compound	case	functional	remark	result
Pt_3 on H-terminated Si(100)-(2×1), one H per dimer atom	lowest form found, including any reaction with the surface	r2SCAN+rVV10	this method missed its lab check; an atom lies within the surface; it reacts with the surface, and a lower structure may well be missing	binding energy per atom against isolated adatoms (positive if bound) 0.33 eV; energy per atom relative to the bulk metal 0.38 eV
RuAl(110)-supported Sb_5 cluster (bare support)	lowest form found, unreacted with the surface	RPBE	the same calculation in r2SCAN+rVV10 missed its lab check	binding energy per atom against isolated adatoms (positive if bound) 0.03 eV; energy to detach one atom as an isolated adatom 0.05 eV; binding energy per atom against free atoms (positive if bound) 3.62 eV; energy to split into adsorbed clusters of 3 and 2 atoms 0.10 eV